First-principles data

Task: estimate the PBE0-D3(BJ)/SMD//B3LYP-D4 with no outer waters result for the aqueous equilibrium [Fe(C2O4)2(H2O)2]⁻ + C2O4²⁻ ⇌ [Fe(C2O4)3]³⁻ + 2 H2O (ligand, in any protonation state: oxalate) (remark: the same calculation in ωB97M-V/SMD missed its lab check; the method's mean absolute error on like measurements is 8.8 log units).
Answer: log K for binding at 25 °C 14.5

Task: estimate the r2SCAN-D4/SMD//B3LYP-D4 with 12 explicit outer waters result for the complexation reaction [CoF2(H2O)4] + F⁻ ⇌ [CoF3(H2O)3]⁻ + H2O in aqueous solution (remark: the same calculation in ωB97M-V/SMD missed its lab check; the method's mean absolute error on like measurements is 1.9 log units).
Answer: log K for binding at 25 °C 2.1

Q: What does LC-ωPBE-D3(BJ)/SMD//B3LYP-D4 with no outer waters give for the aqueous-phase ligand exchange equilibrium [Au(NH3)3(H2O)]³⁺ + NH3 ⇄ [Au(NH3)4]³⁺ + H2O (remark: the same calculation in ωB97M-V/SMD missed its lab check; the method's mean absolute error on like measurements is 8.8 log units)?
A: The log K for binding at 25 °C is 17.2.

Q: What does ωB97M-V/C-PCM//B3LYP-D4 with no outer waters give for the aqueous equilibrium [Cd(H2O)7]²⁺ + C2H3O2⁻ ⇌ [Cd(C2H3O2)(H2O)6]⁺ + H2O (ligand, in any protonation state: acetate) (remark: the same calculation in ωB97M-V/SMD missed its lab check)?
A: The log K for binding at 25 °C is 10.6.

Q: What does PBE0-D3(BJ)/SMD//B3LYP-D4 with no outer waters give for [Hg(NH3)4]²⁺ + NH3 = [Hg(NH3)5]²⁺ (aqueous) (remark: the same calculation in ωB97M-V/SMD missed its lab check; the method's mean absolute error on like measurements is 8.8 log units)?
A: The log K for binding at 25 °C is -1.6.

Q: What does r2SCAN-D4/SMD//B3LYP-D4 with no outer waters give for [LaF2(H2O)6]⁺ + F⁻ ⇌ [LaF3(H2O)5] + H2O in water (remark: the same calculation in ωB97M-V/SMD missed its lab check; the method's mean absolute error on like measurements is 8.8 log units)?
A: The log K for binding at 25 °C is 11.3.

Q: What does DLPNO-CCSD(T)/CBS//B3LYP-D4 plus ωB97M-V/SMD solvation with no outer waters give for the aqueous-phase ligand exchange equilibrium [In(NH3)4(H2O)2]³⁺ + NH3 ⇄ [In(NH3)5(H2O)]³⁺ + H2O (remark: the same calculation in ωB97M-V/SMD missed its lab check; the method's mean absolute error on like measurements is 9.5 log units)?
A: The log K for binding at 25 °C is 4.1.

Q: What does ωB97M-V/SMD//B3LYP-D4 with no outer waters give for the solution-phase equilibrium C6H4O2²⁻ + [Zn(H2O)6]²⁺ ⇌ [Zn(C6H4O2)(H2O)4]⁰ + 2 H2O (solvent: water) (ligand, in any protonation state: catecholate) (remark: this method missed its lab check; the method's mean absolute error on like measurements is 8.1 log units)?
A: The log K for binding at 25 °C is 24.1 and the standard Gibbs energy of reaction (ΔrG°) at 25 °C is -137.8 kJ mol⁻¹.

Task: estimate the ωB97M-V/SMD//B3LYP-D4 with 12 explicit outer waters result for the aqueous equilibrium [Sn(H2O)6]⁴⁺ + F⁻ ⇌ [SnF(H2O)5]³⁺ + H2O (remark: this method missed its lab check; the method's mean absolute error on like measurements is 1.8 log units).
Answer: log K for binding at 25 °C 10.9 and standard Gibbs energy of reaction (ΔrG°) at 25 °C -62.2 kJ mol⁻¹

Q: What does LC-ωPBE-D3(BJ)/SMD//B3LYP-D4 with no outer waters give for aqueous complex formation ([Zn(H2O)6]^2+ + CN^- = [Zn(CN)(H2O)5]^+ + H2O) (ligand, in any protonation state: cyanide) (remark: the same calculation in ωB97M-V/SMD missed its lab check; the method's mean absolute error on like measurements is 8.8 log units)?
A: The log K for binding at 25 °C is 11.6.

Task: estimate the r2SCAN-D4/SMD//B3LYP-D4 with no outer waters result for the complexation equilibrium [Cu(H2O)6]²⁺ + C4H4O5²⁻ ⇌ [Cu(C4H4O5)(H2O)5] + H2O in water (ligand, in any protonation state: L-malate) (remark: the same calculation in ωB97M-V/SMD missed its lab check; the method's mean absolute error on like measurements is 8.8 log units).
Answer: log K for binding at 25 °C 16.0

Q: What does r2SCAN-D4/SMD//B3LYP-D4 with no outer waters give for aqueous complex formation ([Zn(H2O)6]^2+ + C2H2N3^- = [Zn(C2H2N3)(H2O)5]^+ + H2O) (ligand, in any protonation state: 1,2,4-triazole) (remark: the same calculation in ωB97M-V/SMD missed its lab check; the method's mean absolute error on like measurements is 8.8 log units)?
A: The log K for binding at 25 °C is 9.1.